[r2SCAN] intermetallic Cu₃Ag₂ (P4/nmm): ΔHf = 0.0 eV per atom
[r²SCAN+rVV10] K4Zr5O12 (P-3m1): B0 = 143 GPa
[HSE06] strontium vanadium oxide Sr₂V₃O₉ (Cc): calculated Eg^dir = 3.15 eV, calculated Eg^SOC = 3.13 eV
[r²SCAN+rVV10] (011) Ca₅Ge₃O₁₁ surface (P-1): surface energy per unit area = 1.0 J/m2